r²SCAN gives Ca2IrSn8 intermetallic [P4/mmm] a lattice constant a of 4.703 Å and a lattice constant c of 12.51 Å.